DFT results

At the ωB97X-D3(BJ) level, gaseous Fe(CO)4(PMe3) (name: tetracarbonyl(trimethylphosphine)iron) shows a maximum bond angle θ(C-Fe-P) of 180 °.